DFT results

| Formula | Symmetry | System | Functional | Remark | Surface energy [J/m2] |
|---|---|---|---|---|---|
| orthorhombic Bi24Nb2O41 (0 1 1) | P222 | - | r2SCAN | - | 0.6 |
| orthorhombic Ag3Au2Sn (1 1 1) | Fddd | - | PBEsol | - | 0.9 |
| tetragonal Ti4Ga5 (1 1 0) | I4/mmm | - | r2SCAN | - | 1.8 |
| MgNi5B2 | Immm | (121) surface, no spin | r2SCAN | - | 2.0 |
| monoclinic CaLaMnNbO6 (0 0 1) | Pc | - | r2SCAN+U | - | 1.2 |
| orthorhombic SrPdSnSb (0 0 1) | Cmcm | - | r2SCAN+rVV10 | - | 0.8 |
| orthorhombic Ca2TiO4 (0 0 1) | Pbam | - | r2SCAN | - | 1.1 |
| monoclinic Sn6S5 (1 3 -1) | C2/m | - | r2SCAN+rVV10 | perhaps lowered by a distortion | 0.3 |
| orthorhombic Sc9Ni5Ge8 (0 1 5) | Immm | treated as non-magnetic | r2SCAN | - | 1.6 |
| monoclinic RuAsTe (1 1 -1) | P21/c | - | r2SCAN | - | 1.2 |
| SbPO4 | P21/m | (001) surface | r2SCAN+rVV10 | - | 0.3 |
| monoclinic CaLaMgTaO6 (1 0 -3) | P21 | - | r2SCAN | - | 1.4 |
| Mg5Ga6 | Cmmm | (010) surface | r2SCAN | - | 0.9 |
| monoclinic CaV2O6 (calcium metavanadate) | C2/m | (1 1 0) surface | r2SCAN | - | 0.6 |
| monoclinic Hg2ZnTe3 (1 0 1) | Cc | - | r2SCAN+rVV10 | - | 0.3 |
| orthorhombic Y2Pt (0 0 1) | Pnma | - | r2SCAN | - | 1.0 |